DFT results

formula; symmetry; method; wavelength (dip in reflectance) [nm]; reflectance (dip in reflectance) [%]
La5ScAg4; #123; r²SCAN; 610; 52
YMg3Ag2; P63/mmc; r²SCAN; 530; 52
Zr2PdH2; #139; r²SCAN; 490; 32
Ca2Pt2In3Sn; #8; r²SCAN; 520; 48
SrAuAl; P4/nmm; r²SCAN; 600; 56
La3Al4Ge6; #164; r²SCAN; 630; 43
Pd5InSe2; #139; r2SCAN+rVV10; 480; 55
ScNiCuGa; F-43m; r²SCAN; 400; 34
V5FeRu4; P4/mmm; r²SCAN; 530; 56
ZrNb3C4; #65; r²SCAN; 490; 33
Sr2ZrPd3Sb4; P-4m2; r²SCAN; 460; 38
CaNi2Sn2; #12; r²SCAN; 480; 37
CaCu2Si2; #139; r²SCAN; 570; 31
Y2Si; Cmcm; r²SCAN; 740; 43
La2CoPdN; #123; r²SCAN; 720; 45
Sc6Cu5Ge; #71; r²SCAN; 470; 35
MgGa2Ge; #123; r²SCAN; 470; 79
Ca2Ir2GaAl; #72; r²SCAN; 500; 54
HfCuGeAs; #129; r²SCAN; 600; 45
V3Ru; #225; r²SCAN; 440; 58
YCuGa; #194; r²SCAN; 440; 26
Cu2AgGa; #59; r²SCAN; 480; 37
YRu2Ga3; Cmcm; r²SCAN; 400; 33
UNi2In; #225; r²SCAN; 610; 51
TiPt2Cu; I4/mmm; r²SCAN; 700; 53
SrCoRuAs2; #119; r²SCAN; 410; 33
SrIrAs2; #166; r²SCAN; 480; 33
AgMn2Cl6; #162; r2SCAN+U; 740; 2
PtAuIn2; #164; r²SCAN; 430; 49
Ti2NbFe3; P4/mmm; r²SCAN; 460; 49
Sc5Ru4Ir; #123; r²SCAN; 630; 34
LiSrPd; #129; r²SCAN; 560; 43